Simulation summary

r2SCAN predicts that the Ir₃Ba₂O₁₀ (001) surface (C2/m) (terminated by half a layer of O over IrO₂) has an outer atoms move out from slab middle (O) of -0.16 Å.